With r²SCAN ΔSCF on r²SCAN+rVV10 geometries, we obtain for a surface Zr atom (bonded to 6 O, and to O of the adsorbate; 1.6 Å below the adsorbate-free surface's top heavy atom) beside adsorbed atomic O on hydroxylated m-ZrO2(-111) at a bridging OH coverage of 4.5 nm⁻² (coverage 0.75 per nm²) (remark: its lab check passed, but had no case like this; a bond of the surface opens; less sure for a transition metal in a compound) a core-level Zr 3d5/2 binding-energy shift (relative to the substrate's own line) of -0.06 eV, an initial-state part of the Zr 3d5/2 shift (relative to the substrate's own line) of -0.16 eV and a final-state (screening) part of the Zr 3d5/2 shift (relative to the substrate's own line) of 0.10 eV.